When Pb2CdI6 in P-31m (-2.25% equibiaxial strain in (0001)) is calculated with HSE06+D3, the calculated energy gap is 3.14 eV.